DFT results

With DFT-HSE06, we obtain for CaPd2Ag4 [I4/mmm] a density of states within about 0.4 eV of the Fermi level of 0.254 states/eV per atom. Calculations on Ca2PF(010) [Pmmn] (6.4 Å film) with TASK yield an ionization energy of 1.3 eV. With r2SCAN+SOC, we obtain for Nb2IrSi2(100) [P4/mbm] (9.2 Å film) a calculated band gap of 0.0 eV. Calculations on CaNbIr2Al [F222] with DFT-r2SCAN yield a volume of 19 Å³ per atom. Calculations on the point defect As_{Ge} in Sr2AlGeP [P21/m] (1 in 8) with DFT-HSE06 yield a calculated widest gap near the Fermi level of 0.751 eV and a calculated gap between filled and empty levels of 0.000 eV. Calculations on a neutral Hf-on-W antisite (site 1 of 6) in HfTiW14 [Cmmm] (32-atom cell) with HSEsol yield a density of states within about 0.4 eV of the Fermi level of 0.458 states/eV per atom. Calculations on ordered Ti2Ga0.5Al0.5N(11-20) [P-6m2] (5.9 Å film) with PET-OMAD-S (machine-learned potential) yield a surface energy of 2.3 J/m². Calculations on OsSbTe(001) [P21/c] (9.2 Å film) with HSE03 (remark: doubtful: it includes the strain energy of another functional's geometry) yield a surface energy of 1.2 J/m². With r2SCAN+D3(BJ)-ATM+SOC, we obtain for Hg2Zn3S4Se [I-4m2] (remark: doubtful: it includes the strain energy of another functional's geometry) a formation energy of -0.7 eV per atom. With DFT-HSE06, we obtain for WPt2Ni2(100) [C2/m] (9.0 Å film) a density of states within about 0.2 eV of the Fermi level of 0.546 states/eV per atom. With DFT-HSE06, we obtain for ordered CsKSn0.5Ge0.5F6 [C2] an energy of mixing from CsKSnF6 and CsKGeF6 in the P312 structure of 0.763 meV/atom. Calculations on the point defect Ag_{Mg} (site 3 of 3) in ordered Mg0.625Zn0.375O [P2/m] (1 in 10) with DFT-PBEsol yield a net spin moment of the cell of 1 μB and a largest spin moment on one atom of 0.385 μB. With r2SCAN+SOC, we obtain for the point defect V_{Cu}⁰ (site 2 of 7) in AuCu14Al [Amm2] (48-atom cell, from the pure elements) (remark: doubtful: it includes the strain energy of another functional's geometry) a formation energy of 1.3 eV. With SevenNet-l3i5+D3(BJ) (machine-learned potential), we obtain for LaY2AlO6 [R3] an elastic constant C44 of 52.08 GPa, a highest zone-centre vibration of the computed cell of 665.9 cm⁻¹, a Poisson's ratio (Hill average) of 0.312, a longitudinal speed of sound in a polycrystal of 6.413 km/s, a transverse speed of sound in a polycrystal of 3.351 km/s and an elastic Debye temperature of 476.8 K. With DFT-HSE06, we obtain for the point defect Ca_{i}⁰ in Ca4Mg3 [R-3] (28-atom cell) a density of states within about 0.4 eV of the Fermi level of 0.693 states/eV per atom. Calculations on LiCrGe2O6(001) [C2/c] (10.2 Å film) with HISS yield a largest spin moment on one atom of 2.548 μB. Calculations on Ti4AuIn3(110) [P4/mmm] (10.4 Å film) with DFT-r2SCAN yield a work function of 4.2 eV. With r2SCAN+D3(BJ), we obtain for HfZr2Se3Te2S [Cm] an energy of mixing from HfZr2Se3Te3 and HfZr2Se3S3 in the Cm structure of 9.183 meV/atom. With DFT-HSE06, we obtain for a thin film exposing the (010) face of Ca2VO4 (about 14 Å thick (on the ordered crystal's own axes), with Mg for the outermost Ca) a magnetic moment of 0.1 μB per atom. With DFT-PBEsol, we obtain for NbMoAs4 [P2/m] a calculated band gap of 0.0 eV. Calculations on Au8CuGe2 [C2/m] with DFT-PBEsol yield a density of states within about 0.4 eV of the Fermi level of 0.306 states/eV per atom. With DFT-r2SCAN, we obtain for the point defect Cd_{Na} in NaBa3BiO6 [R-3c] (1 in 4) a lattice constant a of 10.47 Å, a lattice constant c of 12.14 Å, a mean distance from the doped site to its 6 nearest neighbours of 2.408 Å and a change in volume per atom of 0.857 %. Calculations on MgHf2O5 [Cmcm] with DFT-PBEsol yield a volume of 13 Å³ per atom. With DFT-r2SCAN, we obtain for the (010) surface of Pd6ZnIn5 [C2/m] (20.5 Å film) a mean distance to the nearest neighbour of 2.725 Å, a distance between the film's outermost nuclei of 18.58 Å and a shortest distance between two atoms of 2.598 Å.